First-principles data

K2TiAs2 (Ibam), Nb substituting for Ti, 1 in 6 by HSE12 (remark: doubtful) -> calculated largest energy gap near the Fermi level 0.638 eV
Ba2SrWO6 (C2/m), P substituting for O (5-fold site), 1 in 24 by PBEsol (remark: doubtful) -> calculated largest energy gap near the Fermi level 1.196 eV
CdHgTe₄Zn₂ (Amm2), neutral missing Cd atom, 32-atom cell by r2SCAN+rVV10 (remark: doubtful: the moment doesn't fit the electron count, so bands are partly filled on this k-mesh) -> calculated largest energy gap near the Fermi level 0.758 eV, calculated gap between the highest occupied and lowest unoccupied levels 0.000 eV
Mg3Cd2HgS6 (Cm) by sX-LDA -> calculated largest energy gap near the Fermi level 2.142 eV, calculated gap between the highest occupied and lowest unoccupied levels 2.142 eV